First-principles data

LAK on r2SCAN geometries gives an O atom (bonded to 2 In and 1 Ga at 1.81 to 2.31 Å) in low-density non-crystalline InGaZnO4 (mass density 5.24 g/cm³) (pristine, quenched model 3) (remark: such values missed their lab check; a learned potential made the glass) a ¹⁷O QCC (C_Q) of 5.10 MHz. HSE06 (partly with r2SCAN force constants) + T-matrix predicts that C incorporated on the As sublattice in ZB InAs (net charge -1 e) (remark: not checked against measurements; the defect's scattering is probably a little low; a weak resonance can come from the cell's size) has a phonon frequency at the scattering resonance of 2.6 THz. DFT-r2SCAN predicts that the Σ13 (431)[-111] symmetric tilt grain boundary in bcc V (remark: this method missed its lab check) has a specific grain boundary energy of 1.05 J/m^2 and an excess volume per area, ΔV/A of -0.02 Å. DFT-HSE06 gives a Zr atom (bonded to 5 O at 1.96 to 2.19 Å; 0.7 Å into the amorphous SiO2 from the SiO2/ZrO2 interface nearest the channel's upper face) in a stack of ZrO2/SiO2/(001) Si heterostructure (remark: one small model of the interface) a zirconium partial atomic charge (IAO scheme, ground state) of 1.73 e. ωB97M-V//ωB97X-D3(BJ) predicts that gaseous Ni(allyl)2 (name: bis(allyl)nickel) (remark: not checked against measurements; the double hybrid and the other functionals disagree) has an ionization energy (adiabatic) of 7.31 eV. r2SCAN with HSE06 band edges gives a C interstitial in cubic Dy2O3 (remark: a lower state may be missing; such peaks were too low in GaN) an emission peak energy for radiative hole capture in charge state +1 of 1.74 eV. DFT-r2SCAN predicts that an O atom (bonded to 1 Ga and 3 Zn; 2.69 Å from the defect) at interstitial H (charge +1; as a hydroxyl; nearest metals Zn at 2.4 Å, Zn at 2.5 Å, In at 2.5 Å, Zn at 2.5 Å and Ga at 2.6 Å) in amorphous In-Ga-Zn oxide (In:Ga:Zn = 5:1:6) (remark: such values missed their lab check; a learned potential made the glass) has a ¹⁷O QCC (C_Q) of -2.78 MHz and a η (EFG) of 0.53. HSE06-D3(BJ)//r2SCAN+rVV10 predicts that the reaction EtOH → OEt* + H* (by O-H scission, opening one of the surface's Si-O bonds; EtOH = ethanol) on a-SiO2 with a surface OH coverage of 4.1 per nm² (simulation cell cross-section 1.45 nm²) (remark: not checked against measurements; one patch of a glass that a learned potential made; the slab has a lower form) has an E(adsorbed products) − E(separated reactants) of -0.76 eV. rev-vdW-DF2//r2SCAN+rVV10 gives the reaction Zr* + F* + H(Me2amd)(g) → Zr(Me2amd)* + HF(g) (Me2amd = N,N'-dimethylacetamidinate) at the added Zr atom (originally bonded to 6 F) on β-ZrF4(100) carrying one extra ZrF4 formula unit (1.54 nm^2 surface supercell) (remark: not checked against measurements) a reaction energy ΔE for taking up the ligand of -0.38 eV. RPBE predicts that Au (#225) (fully relaxed (110)[1-10] shear deformation) (remark: the same calculation in r2SCAN missed its lab check; so low a stress is rough, and there may be a later peak) has an ideal shear strength (first maximum of the true stress) of 0.73 GPa. HSE06 on r2SCAN geometries predicts that an O atom (bonded to 1 In, 1 Ga and 1 Zn; 2.65 Å from the defect) at interstitial H (charge -1; as H on metal; nearest metals Ga at 1.7 Å, In at 2.1 Å, In at 2.4 Å, Zn at 2.8 Å and In at 3.0 Å) in amorphous 1:2:1 indium-gallium-zinc oxide (remark: such values missed their lab check; a learned potential made the glass; usually not the lowest form at this charge; includes a lasting rearrangement of the glass) has a ¹⁷O QCC (C_Q) of 4.71 MHz. LAK gives A15 Mo3Al (#223) (remark: not checked against measurements) a Fermi surface area (both spin channels included) of 21.8 Å⁻², a Fermi velocity averaged over the Fermi surface of 5.17 ×10⁵ m/s and a N(EF) of 0.443 states/(eV atom). r2SCAN+rVV10 predicts that the band of the rock of BH2 bonded to Ge (one mode per cell) at the reacting site after the step BH3(g) → BH2* + H* (at neighbouring atoms of two dimers in one row (bare Si and bare Ge)) on clean Si(001)-2×1 (2.4 nm² cell) (remark: not checked against measurements; this method's intensities are noisy on Si and Ge, and weak ones by twofold or more; the product may have lower forms) has an infrared intensity I⊥ (per cell, field perpendicular to the surface plane) of 0.2 km/mol. scalar-relativistic MP2 predicts that a two-atom system of uncharged Fe and Br in free space (lowest-energy electronic solution found, vs. two non-interacting atoms) (remark: not checked against measurements) has an interatomic potential at 1.5 Å of 7.669 eV and an interatomic potential at 1.6 Å of 3.292 eV. r2SCAN+rVV10 predicts that wurtzite AlN with Fe on 4.17% of the cation sites (stress-free, one quasi-random Al46Fe2N48 cell) (remark: not checked against measurements) has an a lattice parameter of 3.109 Å and a lattice constant c of 4.982 Å. DFT-r2SCAN gives amorphous indium-tungsten oxide with a cation ratio of In:W = 5:1 (remark: a learned potential made the glass; not checked against measurements) an O coordination number distribution, CN = 1 of 0 %, an O coordination number distribution, CN = 2 of 18 %, an O coordination number distribution, CN = 3 of 47 % and an O coordination number distribution, CN = 4 of 34 %. RPBE on r2SCAN geometries gives slip by 1/2[1-10] on the (111) plane in Al3Sc (#221) (slip between atomic layers 2.43 Å apart, 3% tension along the plane normal, energies as enthalpies at fixed normal stress) (remark: not checked against measurements) an unstable stacking energy, atoms relaxed laterally as well as along the fault normal of 464 mJ/m². ωB97M-V without VV10//ωB97X-D3(BJ) predicts that gaseous Ru(allyl)2 (name: bis(allyl)ruthenium) (remark: a ground state's spin is unsure) has a permanent electric dipole moment of 0.36 D. binary-encounter-Bethe (BEB) theory on Hartree-Fock orbitals with an ωB97M-V threshold gives gaseous Fe(CO)2 (name: dicarbonyliron) (remark: not checked against measurements; Hartree-Fock's electronic state may differ from DFT's) a k_ion (Maxwellian electrons, kBT = 2 eV) of 6.8e-16 m³/s, a k_ion (Maxwellian electrons, kBT = 3 eV) of 3.1e-15 m³/s, a k_ion (Maxwellian electrons, kBT = 5 eV) of 1.3e-14 m³/s and a k_ion (Maxwellian electrons, kBT = 10 eV) of 5.8e-14 m³/s. optB88-vdW//rev-vdW-DF2 predicts that the reaction Sc(CH3NC(CH3)NCH2)(Me-amd)* → Sc(Me-amd)* + CH3NC(CH3)NCH2* on Sc/Si-terminated ScSi(010) (axes c < a < b) (Me-amd: N,N'-dimethylacetamidinate) (remark: the same calculation in rev-vdW-DF2 missed its lab check; the program warned about an electronic state) has a forward activation barrier from the adsorbed reactant of 2.10 eV. HSE06-D3(BJ)//r2SCAN+rVV10 gives HfCl4 adsorbed on a full inhibitor layer of CF3COOH (bound by CF3COOH + NH2* → C2O2F3* + NH3; 3.4 per nm²) on a-Si3N4 with 4.3 NH2/nm² and 4.3 NH/nm² (simulation cell cross-section 1.16 nm²) (remark: not checked against measurements; one patch of a glass that a learned potential made; the slab has a lower form) a molecular adsorption energy (negative if bound) of -1.03 eV. r2SCAN+rVV10 gives the reaction MoO2Cl2 → MoOCl2* + O* at a full inhibitor layer of bis(dimethylamino)dimethylsilane (bound by SiMe2(NMe2)2 → SiC6H17N2* + ½ H2; 1.9 per nm²) on Ru (0001), bare (simulation cell cross-section 1.57 nm²) (remark: the inhibitors move aside, over an unknown barrier) a length of the reacting Mo–O bond in the transition-state structure of 2.82 Å, a length of the reacting Mo–Ru bond in the transition-state structure of 3.57 Å and a length of the reacting O–Ru bond in the transition-state structure of 2.08 Å. r2SCAN+rVV10 predicts that the reaction Si-C + NH3 → Si-NH2 + H-C of one molecule with one Si-C bond in amorphous hydrogenated silicon carbonitride (a-SiCN:H) containing 39 at.% hydrogen (Si36N22C28H54 model) (minimum over the sampled bonds of this type) (remark: this method missed its lab check on reaction energies; the glass is a bond-switching model) has a reaction energy relative to the gas-phase molecule and the pristine glass (negative = exothermic) of -1.58 eV. optB88-vdW//rev-vdW-DF2 predicts that the surface reaction CF3C(O)CC(CF3)O_ads → CC(CF3)O_ads + CF3CO_ads over Ir(111) (remark: not checked against measurements) has a reaction energy at infinite separation of the adsorbed species of -0.11 eV. DFT-HSE06 predicts that wurtzite GaN in which Mg replaces 6.25% of the cations and 2.08% of the N sites are left vacant for charge compensation (cell and ions relaxed to zero stress, single Ga45Mg3N47 SQS cell) (remark: this method missed its lab check) has a calculated VBM–CBM gap (counting any defect levels) of 2.06 eV. r2SCAN-D4//ωB97X-D3(BJ) predicts that the NF2 + Br⁺ + 2e⁻ channel in the electron ionization of gas-phase NF2Br (remark: not checked against measurements) has a thermochemical threshold Eth(0 K) of 12.84 eV. DFT-HSE06 predicts that missing O atom with F added, near the boundary of amorphous HfO2 on amorphous In2O3 (a-In2O3 side of interface 1, d = 0.6 Å) (remark: one site in one model; shallow levels aren't counted) has a stable charge q between the valence and conduction band edges of a-In2O3 of 1 e. DFT (LDA) predicts that La-doped wurtzite Al0.67Sc0.33N with La on 8.33% of cation sites ((0001) film, εxx = εyy = +3%, single SQS cell (Al28Sc16La4N48), single ferroelectric domain) (remark: not checked against measurements) has an e33 of 3.45 C/m2, an e31 of -0.76 C/m2, an e15 of -0.27 C/m2 and a piezoelectric modulus e31,f of a laterally clamped film of -3.65 C/m2. rev-vdW-DF2 predicts that CH4* → CH3* + H* on the Si-terminated CoSi2(111) surface (remark: this method missed its lab check; the barrier may be too low, as DFT didn't follow the whole path) has a forward activation barrier from the adsorbed reactant of 1.27 eV and a transition-state energy referenced to the vapour-phase reactant of 1.15 eV. transition-state theory on r2SCAN-D4//PBE0-D3(BJ) gives the gas-phase reaction TiBr4 + SiH4 → TiHBr3 + SiH3Br (remark: not checked against measurements) a log10 of the reaction frequency per molecule (s⁻¹) in 100 Pa of co-reactant at 200 °C of -9.8, a log10 of the reaction frequency per molecule (s⁻¹) in 100 Pa of co-reactant at 300 °C of -7.5 and a log10 of the reaction frequency per molecule (s⁻¹) in 100 Pa of co-reactant at 400 °C of -5.8. LAK on r2SCAN geometries gives Te-doped InP (F-43m, 6.25% of P sites substituted, 1.2×10²¹ cm⁻³) (non-SOC calculation, ordered array of charge-neutral dopants, undoped r2SCAN+rVV10 cell parameters) (remark: the same calculation in HSE06 missed its lab check) a calculated ΔEg on doping (host-like band edges) of 0.021 eV. DFT-PBEsol predicts that carbon interstitial impurity at the Σ75 asymmetric boundary in bcc tungsten ((3 -4 0)/(2 -11 10), 52.2° misorientation) (135 sites prescreened with a machine-learned potential, this one at rank 122 from the most stable, 0.66 solute atoms per square nanometre) (remark: not checked against measurements) has a segregation energy E_seg, referenced to the lowest-energy site in bulk W (negative means segregation is favorable) of -0.30 eV.